Simulation summary

1. [Sc(C$_3$H$_3$O$_4$)(H$_2$O)$_5$]²⁺ dissolved in water, pentagonal bipyramidal, singlet, ligand bound by 2 carboxyl O, protonated at carboxyl O; ligand, in any protonation state: malonate: ωB97M-V/SMD//B3LYP-D4 with no outer waters lowest scandium–carboxyl oxygen Wiberg bond order 0.34, maximum bond order (Wiberg) between Sc and a coordinated carboxyl O 0.35, minimum Sc–water Wiberg bond order 0.36, maximum Sc–OH₂ Wiberg bond index 0.37